First-principles data

Sc3Nb3F20 (space group P1, no. 1) was studied in DFT-r2SCAN, where its formation energy from the elements equals -3.65 eV/atom.
Pb2Ti3O8 (space group C2/m, no. 12) was studied in r²SCAN+rVV10, where its ρ_calc equals 6.43 g/cm^3, its signed distance to the hull of all other phases (positive above) equals 39 meV per atom and its E_coh equals 6.11 eV/atom.
Within HSE06+D3, Cd5Zn(OH)S5Cl (space group Cm, no. 8) is found to have a total magnetic moment per atom of 0.00 Bohr magnetons per atom.
Within DFT-r2SCAN, MoNi3 (space group Pmmn, no. 59) is found to have a formation energy from the elements of -0.05 eV/atom.
Within r²SCAN+rVV10, Sc2NiBi2(01-18) (space group R3m, no. 160) (nonmagnetic calculation) is found to have a surface formation energy of 1.11 J/m².
Within DFT-HSE06, half-Heusler ScRhTe is found to have a calculated minimum vertical gap between the valence and conduction bands of 1.07 eV.
Within DFT-r2SCAN, Ba2GaNbO6(3 1 1) (space group Fm-3m, no. 225) is found to have an ionization potential of 5.06 eV.
LuHf2ON3 (space group Cmcm, no. 63) was studied in TASK, where its calculated TASK band gap indirectness (E_dir − E_g) equals 0.33 eV.
Na2Sn2O3 (space group I213) was studied in r²SCAN+rVV10, where its total magnetic moment per atom equals 0.00 Bohr magnetons per atom.
BaPtAl3(1 1 0) (space group I4mm, no. 107) was studied in DFT-r2SCAN, where its surface formation energy equals 0.93 J/m².
A neutral vacant nickel site (Va_Ni) in half-Heusler hafnium nickel tin (space group F-43m, no. 216) (under nickel-rich conditions) was studied in r²SCANh, where its ΔE_f equals 2.46 eV.
TiSi2P2SeS(1 0 0) (space group Pnma, no. 62) was studied in DFT-r2SCAN, where its surface formation energy equals 0.03 J/m².
Within DFT-r2SCAN, the hydrogen interstitial (H_i) in MgHfAs2 (space group I41/amd, no. 141) is found to have a H binding energy (one added atom) of -0.99 eV and an effective volume of one added hydrogen atom of 1.3 Å3.
Ba3Fe2O5Br2 (space group I213, no. 199) was studied in r²SCAN+U+rVV10, where its maximum local moment m_max equals 3.65 μB, its magnetic polarization J equals 0.00 T and its magnetic energy difference ΔE = E_other − E_FM (lowest-energy other order) equals -233 meV per magnetic atom.
Within r²SCAN+D4, 1T-titanium diselenide(0001) is found to have a work function Φ of 5.52 eV.
BiGeTe2 (space group P-3m1, no. 164) was studied in r²SCAN+rVV10, where its atomic volume equals 33.1 Å³/atom.
ordered Sr2.5Ca0.5SiO5(1 0 2) (space group P4cc, no. 103) was studied in the study of adsorption in HSE06+D4 (starting from r²SCAN's structures) (remark: on one of two sides that nearly tie; at this coverage), where its energy change on hydrogen adsorption using the HSE06 hybrid functional with Grimme's D4 dispersion equals 0.15 eV.
Rh8Cu3 (space group R-3m) was studied in DFT-r2SCAN, where its modulus of rigidity equals 120 GPa and its E-modulus equals 310 GPa.
Within r²SCAN+U, PbCu6MnW8O32 (space group P1) is found to have an atomic volume of 11.4 Å³/atom.
Within DFT-r2SCAN, the (1 1 0) surface of roquesite (copper indium sulfide) is found to have a ΔE_ads of undissociated H2 at the r²SCAN level of -0.07 eV.
cesium graphite(0001) (space group P6222, no. 180) (alternative termination) was studied in r²SCAN+rVV10, where its surface formation energy equals 0.35 J/m².
Within DFT-r2SCAN, lithium borocarbide (space group P-6m2, no. 187) is found to have a total magnetic moment per atom of 0.00 Bohr magnetons per atom.
Within DFT-r2SCAN, the (0001) surface of Na4Sn2Si3O12 (space group R-3c) (remark: perhaps lowered by a distortion) is found to have a surface formation energy of 1.53 J/m².
Within DFT-r2SCAN, fluorite-type platinum dialuminide(1 1 0) (space group Fm-3m, no. 225) is found to have a work function Φ of 4.58 eV.
Zr12Sn2TcSiO32 (space group Fmm2, no. 42) was studied in DFT-r2SCAN, where its formation energy from the elements equals -3.27 eV/atom.
Ra2Pa2O7 (space group Cmcm, no. 63) was studied in DFT-r2SCAN, where its total magnetic moment per atom equals 0.00 Bohr magnetons per atom.
CsCuSiS3 (space group P21, no. 4) was studied in r²SCAN+rVV10, where its formation energy from the elements equals -0.91 eV/atom.
Within DFT-r2SCAN, Hf4AsTe7 (space group P3m1, no. 156) is found to have a modulus of rigidity of 15 GPa and an E-modulus of 37 GPa.
CsCuSiTe2S (space group C2221, no. 20) was studied in r²SCAN+rVV10, where its atomic volume equals 30.8 Å³/atom.
CsInS2 (space group C2/c, no. 15) was studied in r²SCAN+rVV10, where its total magnetic moment per atom equals 0.00 Bohr magnetons per atom.
TlO(OH) (space group Cmc21, no. 36) (species: H2O) was studied in r²SCAN+rVV10, where its negative of the reaction energy for H2O uptake equals 0.72 eV per molecule and its first-step H2O uptake by mass equals 7.6 %.
LiZnSnSbO6(11-20) (space group R3, no. 146) was studied in r²SCAN+rVV10 (remark: a learned potential puts a cut that couldn't be used 0.16 J/m² lower), where its electron affinity E_ea calculated with a semilocal XC functional equals 5.62 eV and its semilocal ionization energy equals 8.01 eV.